{"formula": "Ta4Al5", "sg": "I4/mmm", "case": "Zn substituting for Al (next to 8 Al and 4 Ta), 1 in 15", "xc": "HSE", "electronic DOS in a window of about ±0.4 eV centered on the Fermi energy [states/eV per atom]": 0.291}
{"formula": "ordered Cd0.25Hg0.25Zn0.5Te", "sg": "No. 8", "xc": "HSE", "V/N [Å^3/atom]": 32.1}
{"formula": "NiCoFe", "sg": "No. 62", "case": "(001) surface, 3.7 Å thick", "xc": "r²SCAN", "net magnetization [Bohr magnetons per atom]": 1.97}
{"formula": "Ba2Ag2CoO2Se2", "sg": "I4/mmm", "case": "(100) surface, 8.1 Å film", "xc": "GGA-PBEsol", "spin polarization ratio near the Fermi energy [%]": -56.68, "largest local magnetic moment (spin contribution) [μB]": 2.120}
{"formula": "PdCo", "sg": "No. 164", "case": "(10-10) surface, 4.6 Å thick", "xc": "GGA-PBEsol", "net magnetization [Bohr magnetons per atom]": 1.02}
{"formula": "Al4GaInSb6", "sg": "No. 6", "case": "mercury replacing indium, 1 of 4 replaced", "xc": "GGA-PBEsol", "remark": "doubtful", "substitution energy [eV]": 0.62}
{"formula": "SnAg2Se3", "sg": "No. 43", "case": "(010) surface, 12.8 Å thick", "xc": "GGA-PBEsol", "γ_surf [J/m2]": 0.33}
{"formula": "IrRbTe2", "sg": "No. 166", "xc": "GGA-PBEsol", "remark": "doubtful", "harmonic mean of the directional hole effective masses [m_e]": 0.986}
{"formula": "CoPt3", "sg": "Pmmm", "case": "Ni substituting for Co, 1 in 8", "xc": "GGA-PBEsol", "electronic DOS in a window of about ±0.4 eV centered on the Fermi energy [states/eV per atom]": 1.292, "spin polarization ratio near the Fermi energy [%]": -23.45, "total magnetic moment per cell [μB]": 21.54, "largest local magnetic moment (spin contribution) [μB]": 1.998}
{"formula": "Sn2CdS3", "sg": "No. 44", "case": "neutral sulfur vacancy (4-fold site), 30-atom host supercell", "xc": "DD-PBE0", "theoretical width of the largest electronic gap close to E_F [eV]": 1.207, "theoretical E_gap (HOMO-LUMO) [eV]": 1.207}
{"formula": "ZnPtRhTi", "sg": "No. 119", "xc": "GGA-PBEsol", "C33 [GPa]": 289.3, "C44 [GPa]": 110.6, "Poisson's ratio ν_H in the Hill approximation": 0.323}
{"formula": "cubic K2GeF6", "case": "(111) surface, 14.2 Å thick", "xc": "HSE", "theoretical direct band gap [eV]": 8.704}
{"formula": "Sn8GeSi7", "sg": "P-4", "case": "neutral Sn vacancy (site 4 of 4), 32-atom cell", "xc": "SCAN", "theoretical E_gap (HOMO-LUMO) [eV]": 0.000}
{"formula": "TaSrNO2", "sg": "No. 108", "xc": "HSE", "theoretical width of the largest electronic gap close to E_F [eV]": 2.771, "theoretical E_gap (HOMO-LUMO) [eV]": 2.771, "measured": "TaSrNO2 (perovskite, I4/mcm): optical gap = 2.1 eV (powder, from absorption onset wavelength, diffuse reflectance)"}
{"formula": "NiCoZr2", "sg": "No. 11", "case": "(010) surface, 8.0 Å thick", "xc": "HSE", "remark": "doubtful: it includes the strain energy of another functional's geometry", "γ_surf [J/m2]": 2.01}
{"formula": "SnMn2MgO6", "sg": "No. 146", "case": "sulfur replacing oxygen (site 1 of 2), 1 of 24 replaced", "xc": "HSE", "remark": "doubtful: the cells may be in different spin or electronic states, so their differences needn't come from the stated change", "theoretical width of the largest electronic gap close to E_F [eV]": 1.815, "theoretical E_gap (HOMO-LUMO) [eV]": 1.815}
{"formula": "LaMg5Ba4", "sg": "No. 123", "xc": "SevenNet-0 (machine-learned potential)", "arithmetic mean of the Voigt and Reuss shear moduli [GPa]": 7.73, "Young's modulus (Voigt–Reuss–Hill average) [GPa]": 20.40, "C11 [GPa]": 21.67, "C12 [GPa]": 15.22, "C13 [GPa]": 17.84, "C33 [GPa]": 27.17}
{"formula": "Ga4Ca", "sg": "No. 12", "case": "(010) surface, 9.1 Å thick", "xc": "r²SCAN", "mean nearest-neighbour distance [Å]": 2.627, "film thickness measured between the outermost atomic centers [Å]": 8.793, "shortest interatomic distance [Å]": 2.426}
{"formula": "sphalerite ZnTe", "case": "rhodium replacing zinc, 1 of 16 replaced", "xc": "evGW0@r2SCAN", "theoretical E_gap (HOMO-LUMO) [eV]": 1.111}
{"formula": "InCdSbS", "sg": "No. 160", "case": "(11-20) surface, 4.4 Å thick", "xc": "r2SCAN+SOC", "EA [eV]": 3.30}
{"formula": "Al2IrCr", "sg": "No. 225", "xc": "GGA-PBEsol", "V/N [Å^3/atom]": 13.4}
{"formula": "PdGeSe4", "case": "sheet", "xc": "GGA-PBEsol", "EA [eV]": 5.11}
{"formula": "Ni5As", "sg": "No. 12", "case": "(110) surface, 4.1 Å thick", "xc": "r²SCAN", "electronic DOS in a window of about ±0.2 eV centered on the Fermi energy [states/eV per atom]": 1.821}
{"formula": "Cu3Pt", "sg": "No. 139", "case": "(100) surface, 9.3 Å thick", "xc": "rev-vdW-DF2", "remark": "doubtful: it includes the strain energy of another functional's geometry", "γ_surf [J/m2]": 1.97}